Simulation summary

[r²SCAN+SOC] Li5SbS4Cl2 (Amm2): r2SCAN band gap with spin-orbit coupling = 2.57 eV
[r2SCAN] CuAlTiS4 (No. 74): single-crystal elastic constant C11 = 168 GPa, single-crystal elastic constant C12 = 51.4 GPa, single-crystal elastic constant C13 = 70.1 GPa, single-crystal elastic constant C22 = 167 GPa, single-crystal elastic constant C23 = 82.1 GPa, single-crystal elastic constant C33 = 135 GPa
[r2SCAN] ZrNi3P2 (C2/m): Zr 4d PDOS at EF (states/eV/Zr atom) = 0.73, Ni 3d PDOS at EF (states/eV/Ni atom) = 0.53, P 3p PDOS at EF (states/eV/P atom) = 0.20
[r2SCAN] PdPtCuIn (No. 47): avg. Bader charge (Pd) = -0.35 e, avg. Bader charge (Pt) = -0.76 e, avg. Bader charge (Cu) = 0.23 e, avg. Bader charge (In) = 0.88 e
[r²SCAN+rVV10] lanthanum sesquisulfide (La2S3) (No. 11): avg. Bader charge (La) = 1.93 e, avg. Bader charge (S) = -1.29 e
[r2SCAN] SmZn12 (No. 139): Sm 5d electron count per atom (filled states) = 3.4, normalized first moment of the occupied Sm 5d projected density of states about EF = -2.19 eV, Zn 3d electron count per atom (filled states) = 10, normalized first moment of the occupied Zn 3d projected density of states about EF = -7.80 eV
[r²SCAN+U] LiCaUF8 (No. 82): B0 = 48 GPa
[r2SCAN] La2Pt6GeB (No. 107): width of the hyperbolic region = 0.00 eV, average imaginary part of the interband relative permittivity (800–2500 nm) = 29
[r2SCAN] LaY2In2 (P-1): volume per atom = 30.2 Å3/atom
[r2SCAN] Mg2SiS4 (No. 121): electric field gradient (EFG) Vzz at magnesium nuclei = 0.80 ×10²¹ V/m², asymmetry parameter of the electric field gradient at Mg = 0.00, magnitude of the Mg quadrupole coupling constant = 3.86 MHz, highest NQR transition frequency for Mg = 1.16 MHz, electric field gradient (EFG) Vzz at silicon nuclei = 0.74 ×10²¹ V/m², asymmetry parameter of the electric field gradient at Si = 0.00
[r2SCAN] TiNbCrIr (No. 216): volume per atom = 14.8 Å3/atom
[r2SCAN] BaSr3In3 (R-3m): shortest Sr–In distance = 3.53 Å, shortest Ba–In distance = 3.56 Å